Calculated properties

We ran r²SCAN on Ni3Cu(221) (space group Pm-3m, no. 221) and found that its workfunction is 4.7 eV.
When LuB3O6 (space group Pca21, no. 29) (NSP calculation) is calculated with r²SCAN, the mass per unit volume is 5.92 g cm⁻³ and the cohesive energy E_c is 6.84 eV atom⁻¹.
When Ca3CuNi2N3 (space group Cccm, no. 66) is calculated with PBEsol, the calculated band gap is 0.0 eV.
When Cu3ZnO4 (space group C222, no. 21) is calculated with r²SCAN, the magnetic moment per atom is 0.0 μ_B/atom.